Calculated properties

r²SCAN+rVV10//rev-vdW-DF2 run on CN overlayer on tetragonal MoSi2(110) (mixed Mo/Si termination), slab cell with a surface area of 1.25 nm² (remark: not checked against measurements; at best metastable in rev-vdW-DF2) finished: mean formation energy per adsorbate (8.0 per nm², against CH4(g), NH3(g) and H2(g)) = 3.06 eV
PBE0-D3(BJ) on r²SCAN+rVV10 geometries run on hydrogenated a-Si containing 10 atomic percent hydrogen (represented by H12Si108), reaction Si-H + HF → Si-F + H2 of one molecule with one Si-H bond, 3 typical bonds, averaged (remark: barely checked against measurements; a learned potential made the glass; some cells of the glass have a lower form; probably about 0.2 eV too low, to judge by coupled cluster on molecules) finished: transition-state energy (relative to the free gas and the empty glass) = 1.43 eV
HSE06 ΔSCF on r²SCAN geometries run on low-density amorphous InGaZnO4 (4.75 g/cm³), O atom (neighbours Zn at 1.86 Å (which has 3 O), Ga at 1.93 Å (4 O), Ga at 1.98 Å (5 O); 3.73 Å from the defect) at an O vacancy (charge +2; the missing O was bonded to 2 In and 1 Zn; nearest metals In at 2.5 Å, Zn at 2.6 Å, In at 2.7 Å, Ga at 3.3 Å and Ga at 3.6 Å) (remark: not checked against measurements; a learned potential made the glass; the structure isn't a minimum in HSE06; includes a lasting rearrangement of the glass; without the cell's charged background, about 0.2 eV higher per unit of positive charge) finished: core-level O 1s binding-energy shift (relative to its element's mean in the defect-free film) = 0.74 eV
r²SCAN+rVV10//rev-vdW-DF2 run on the reaction cyclo[CCH(O)CH2CH2CCHCH2CH]* → cyclo[CCH(O)CH2CH2CCHCHCH]* + H* on Rh(211) (remark: the same calculation in rev-vdW-DF2 missed its lab check; the slab's lower magnetic state isn't used) finished: activation barrier from the adsorbed reactant = 0.45 eV
PBEsol on HSE06 geometries run on alpha-Al2O3 (R-3c), Cl on O's site next to a vacancy of Al, charge +1, spin 1/2, about C1 symmetry, nucleus: Al with 5 O at 1.77 to 2.05 Å and 1 Cl at 2.57 Å, 4.8 Å from the atom with the most spin (remark: the ground state is unsure) finished: quadrupole coupling eQVzz/h of ²⁷Al = 5.81 MHz, net spin on the atom (in its Voronoi cell) = 0.008 electrons
transition-state theory on r²SCAN+rVV10 run on pristine Ru(0001), (cyclopentadienyl)tris(dimethylamido)hafnium adsorbed on a full inhibitor layer of ethanethiol (bound by EtSH → C2H5S* + ½ H2; 6.3 per nm²), 10 Pa gas pressure, 1.57 nm² cell (remark: not checked against measurements; with estimated vibrations) finished: log10 of the equilibrium fractional coverage by the intact molecule, ignoring reactions (250 °C) = -9.1
r2SCAN run on F interstitial at the Σ3 (111)[1-10] symmetric tilt grain boundary of CsCl-type NiAl, boundary loaded with 7.04 solute atoms per nm² (remark: the solute changed the boundary's structure) finished: shortest F-Al distance = 1.80 Å, shortest F-Ni distance = 2.23 Å, Bader charge of the F solute = -0.99 e, expansion normal to the boundary, relative to the clean one = 0.72 Å
r2SCAN run on nitrogen at the coincidence-site-lattice interface between copper (111) and nitrogen-terminated TiN(111), A = 0.66 nm² per solute, coincidence lattice of 4:3 surface meshes, azimuthal rotation 30°, TiN strained by -2.4% and -2.4% (remark: this method missed its lab check; an idealized interface, with no sites tried inside the TiN) finished: Rice-Wang change in the work of separation per solute atom (negative if embrittling) (solute on the Cu fracture surface) = -0.63 eV, change in the work of separation per area (solute on the Cu fracture surface) = -0.15 J/m²
r²SCAN-D4/SMD//B3LYP-D4 with no outer waters and a literature proton hydration energy run on the aqueous equilibrium [VO(OH)(H2O)4]⁺ ⇌ [VO(OH)2(H2O)2] + H2O + H⁺ (remark: the same calculation in ωB97M-V/SMD missed its lab check; the method's mean absolute error on like measurements is 4.0 log units) finished: pKa at 25 °C = 1.6
PBE0-D3(BJ)//ωB97X-D3(BJ) run on Re(NH2)(g) + e⁻ → Re(g) + NH2⁻(g) (remark: not checked against measurements) finished: thermochemical threshold energy at 0 K = 2.20 eV
optB88-vdW//rev-vdW-DF2 run on reaction Ti(CH3)2(Cp)* → Ti(CH3)2* + (Cp)* on Si-terminated C49-TiSi2(021) (axes a < c < b) (remark: this method puts whole depositions too far uphill; a bond is so stretched that an adsorbate may be little more than its pieces) finished: reaction energy (each species adsorbed separately) = 0.49 eV
ωB97M-V//ωB97X-D3(BJ) run on gas-phase dissociation GaMe2(NCO)⁻ → GaMe2⁻ + NCO (remark: not checked against measurements) finished: dissociation energy at 0 K = 4.19 eV
r2SCAN run on excess oxygen atom in a-Ru37Ta37N26, mean of the values at each cell's most stable position (remark: a learned potential made the glass) finished: distance from O to the nearest host atom = 2.02 Å, coordination number of O = 3.7
r2SCAN run on interstitial O in amorphous Ga2O3, at a site where it rests at charge 0 as a peroxide ion, with O bonded to Ga at 1.95 Å, Ga at 2.10 Å, and O bonded to Ga at 1.93 Å, Ga at 2.01 Å (remark: a learned potential made the glass; not checked against measurements, and a related check on crystals missed; a single hole may be bound too weakly; one site in one model) finished: effective correlation energy U = 0.47 eV
PBE0-D3(BJ)//ωB97X-D3(BJ) run on electron-attachment-induced fragmentation of vapor-phase Ga(O)H into GaO⁻ and neutral H (remark: not checked against measurements) finished: thermochemical threshold energy at 0 K = 0.45 eV
RPBE on rescaled rev-vdW-DF2 geometries run on substitutional B at the Ni site 3.3 Å below the Ni/Si-terminated NiSi(010) surface, unit cell with b < a < c (remark: the same calculation in rev-vdW-DF2 missed its lab check on pure metals; metastable, as the impurity lies lower away from the site) finished: substitution energy (B taken from gaseous BH3 minus 3/2 H2, Ni returned to ferromagnetic solid Ni) = 1.89 eV, segregation energy (from the like site 5.0 Å deep, negative if this site is favored) = -0.11 eV
HSE06 (relaxed in HSE06) run on interstitial F in amorphous In-Ga-Zn oxide (In:Ga:Zn = 3:1:1), Fermi level at the conduction band minimum, against ½F2 (remark: a learned potential made the glass; not checked against measurements) finished: standard deviation over sites of the formation energy (charge -1) = 0.25 eV
HSE06 + Boltzmann transport with a constant mean free path run on TaCoB2 (Pnma, No. 62), r²SCAN geometry, b < a < c setting (remark: the same calculation in r2SCAN missed its lab check) finished: apparent carrier density from the size of the mean Hall coefficient at 295 K = 0.614 ×10²² cm⁻³, Hall mobility at 295 K per nm of mean free path = 2.77 cm²/(V s)
ωB97M-V/SMD//B3LYP-D4 with no outer waters run on aqueous conversion of [Y(OH)2(H2O)5]⁺ (capped octahedral, singlet) to [Y(OH)2(H2O)6]⁺ (dodecahedral, singlet), equation balanced using liquid H2O (remark: not checked against measurements) finished: standard Gibbs energy change at 25 °C = 5.5 kJ/mol
rev-vdW-DF2//r²SCAN+rVV10 run on non-crystalline HfF4, reaction HfI2* + F* + SiI4(g) → HfI3* + SiFI3(g) at a top Hf atom (originally bonded to 6 F), 1.39 nm² slab cell (remark: not checked against measurements; a state may be metastable; one site of one small amorphous model) finished: reaction energy of the ligand's uptake = 0.13 eV
r²SCAN+rVV10//rev-vdW-DF2 run on WOBr* → WBr* + O* on W(110) (remark: the same calculation in rev-vdW-DF2 missed its lab check; further bonds break past the saddle) finished: activation barrier from the adsorbed reactant = 0.99 eV
B2GP-PLYP-D3(BJ)//ωB97X-D3(BJ) run on the gas-phase ion-pair formation e⁻ + SiMe3(tBu) → SiMe2(tBu)⁺ + CH3⁻ + e⁻ (remark: not checked against measurements) finished: thermochemical threshold energy at 0 K = 9.91 eV
r²SCAN+rVV10 run on Sr(C5Me5)2 adsorbed on α-cristobalite SiO2(101) with 4.9 single silanols per nm², coverage 0.61 per nm², reacted: split into SrC10H15 (on O) and C10H16 (with H from the surface, unbound), 5 Sr-C bonds opened (remark: this method missed its lab check; other products may be lower) finished: reactive adsorption energy from the gas (negative if exothermic) = -2.40 eV
CCSD(T)//ωB97X-D3(BJ) run on gas-phase dissociation AlMe(OH)2 → Al(OH)2 + CH3 (remark: not checked against measurements) finished: bond dissociation energy at 0 K = 3.60 eV
r²SCAN+rVV10 run on wz-Ga0.75Sc0.25N with a cation-site In concentration of 4.17%, stress-free, Ga34Sc12In2N48 SQS supercell, one configuration finished: mean Bader charge of Ga = 1.65 e, mean Bader charge of Sc = 1.90 e, mean Bader charge of In = 1.55 e, mean Bader charge of N = -1.71 e
LC-ωPBE-D3(BJ)/SMD//B3LYP-D4 run on HF attack on a Ge(OH)3-OGeH3 cluster representing GeO2 with Ge–O bond rupture in aqueous medium, 1 M etchant, 3 more waters treated explicitly, associative channel (remark: this method missed its lab check; in ωB97M-V/SMD it lies below a neighboring minimum, so is no barrier from that side) finished: Gibbs energy of the second transition state relative to the separated reactants (H transfer, 25 °C) = 17.9 kJ/mol
r²SCAN+rVV10 run on freestanding Hf0.5Zr0.5O2 membrane with (100) faces and 2 cation layers, derived from the antipolar orthorhombic Pbca polymorph, bare slab with cations ordered in alternating Hf and Zr planes, Miller indices for a 10.0 × 5.2 × 5.1 Å cell (remark: not checked against measurements) finished: effective coordination number in cation layer 1 (counted from the surface, mean of both faces) = 5.3
ωB97M-V/SMD//B3LYP-D4 run on HF-assisted hydrolysis of the Si–N bond in the silicon nitride cluster model Si(OH)3-NHSiH3 in aqueous solution, 1 M etchant, 3 more waters treated explicitly, associative channel (remark: this method missed its lab check) finished: Gibbs energy of the reactant complex relative to the separated reactants (25 °C) = 26.5 kJ/mol, Gibbs energy of the first transition state relative to the separated reactants (Si-O forms, 25 °C) = 49.4 kJ/mol, Gibbs energy of the intermediate relative to the separated reactants (adduct, 25 °C) = 30.6 kJ/mol, Gibbs energy of the product complex relative to the separated reactants (25 °C) = -24.3 kJ/mol
r²SCAN+rVV10 run on CF3COOH adsorbed on amorphous HfO2 with 6.7 OH per nm², coverage 0.84 per nm², reacted: split into C2O2F3 (on Hf) and H (on O), 1 O-H bond opened (remark: not checked against measurements; one small patch, and a learned potential made the glass; other products may be lower) finished: reactive adsorption energy from the gas (negative if exothermic) = -1.82 eV
r2SCAN run on heavily doped Ge (Fd-3m) with As substituting for 0.781% of the host atoms (3.4×10²⁰ cm⁻³), periodically doped with neutral impurities, r2SCAN cell parameters from before doping, excluding SOC, CB edge read at the L point (remark: not checked against measurements; the sampled k-points may miss some valleys) finished: Fermi level above the conduction band edge (undoped host with as many electrons in jellium) = 0.291 eV
RPBE//rev-vdW-DF2 run on CH3CH2CH2CH2* → CH3CH2CH2CH* + H* on Co(0001) (remark: not checked against measurements) finished: reaction energy (each species adsorbed separately) = -0.12 eV
ωB97M-V//r²SCAN+rVV10 with a CCSD(T) cluster correction run on Si0.5Ge0.5(100)-(2×1), with one H on each dimer atom, etch step (*Ge)2Ge(OH)2 + H2O(g) → (*Ge)Ge(OH)3 + *GeH (H2O breaking the Ge-Ge back bond; once the site has reacted with 1 H2O), 1.22 nm² cell (remark: r2SCAN+rVV10 missed its lab check on barriers; one random arrangement of the alloy) finished: activation barrier (from the adsorbed state) = 1.79 eV, transition-state energy (relative to the separated reactants) = 1.32 eV, reverse barrier = 1.15 eV